First-principles data

With HSE06 on r2SCAN geometries, we obtain for an In atom (with a share of the trapped electrons; neighbours O at 2.15, 2.26 and 2.30 Å; nearest metal In at 2.97 Å; 2.27 Å from the defect) at an O vacancy holding one H (charge -1; as H on metal; the missing O was bonded to 2 In and 2 Zn; nearest metals Zn at 2.1 Å, In at 2.2 Å, In at 2.3 Å, Zn at 2.3 Å and Ga at 3.4 Å) in InGaZnO<sub>4</sub> (amorphous, low density, 5.24 g/cm³) (remark: such values missed their lab check, which had only other elements; a learned potential made the glass; it may ionize in a larger cell; metals trap two of the electrons, and in HSE06 such forms are almost never as stable as charge +1; the sign means little, as η is near 1) a quadrupole coupling C_Q of ¹¹⁵In of 376 MHz and a field-gradient asymmetry η of 0.92.

With HSE06 on r2SCAN geometries, we obtain for a Zn atom (neighbours O at 1.90, 1.90, 2.04 and 2.19 Å; nearest metal Ga at 2.82 Å; 2.99 Å from the defect) at interstitial H (charge +1; as a hydroxyl; nearest metals Zn at 2.5 Å, Zn at 2.5 Å, In at 2.7 Å, Ga at 2.9 Å and Zn at 3.0 Å) in amorphous InGaZnO_x (In/Ga/Zn molar ratio 1/3/6) (remark: such values missed their lab check; a learned potential made the glass; the structure isn't a minimum in HSE06) a quadrupole coupling C_Q of ⁶⁷Zn of -36.1 MHz and a field-gradient asymmetry η of 0.62.

Calculations on a Cl atom (bonded to Al) of intact adsorbed AlCl3 on clean RuAl(110) (areal coverage of 1.00 per square nanometer) with r2SCAN+rVV10 (remark: at best metastable, as a reacted form is lower) yield a bond length Cl-Al of 2.16 Å and a height above the adsorbate-free surface's top heavy atom of 2.9 Å.

With one-shot HSE06 on r2SCAN+rVV10 orbitals and geometries, we obtain for an M-phase (P21/c) HfO<sub>2</sub> (100) film with 6 layers of metal ions and vacuum on both sides (double-sided NH<sub>3</sub> adsorption, 2 per side per 27 Å² cell) (remark: not checked against measurements; sensitive to the arrangement of H; the k-mesh can miss a band edge) an ionisation energy (mean of both faces) of 5.24 eV.

With G0W0@PBEsol on r2SCAN+rVV10 geometries, we obtain for BaTiO<sub>3</sub> in its perovskite form ((110)-oriented film under +2% biaxial strain, space group Cm) (remark: not checked against measurements) a calculated band gap of 4.51 eV.

With rev-vdW-DF2, we obtain for *CF<sub>3</sub>C(O)CC(O)O → *CF<sub>3</sub>C(O)CCO + *O over Cu(111) (remark: this method missed its lab check) an activation barrier from the adsorbed reactant of 0.54 eV.

With r2SCAN, we obtain for H_i at the Si-terminated core of the Lomer dislocation in silicon carbide (F-43m, no. 216) (Burgers vector 1/2⟨110⟩, line along ⟨110⟩, glide plane (001), core structure: 5/7 ring, one defect per 12.3 Å of line) (remark: the crystal between the cell's cores is strongly sheared) a distance from H to its nearest atom (in the bulk, charge +1) of 1.11 Å and a Löwdin charge of H (in the bulk, charge +1) of 0.27 e.

With rev-vdW-DF2, we obtain for the AlH(N(CH<sub>3</sub>)<sub>3</sub>) surface species on Ru(0001) (remark: this method missed its lab check) a formation energy (against Al(s), CH4(g), NH3(g) and H2(g)) of -0.37 eV.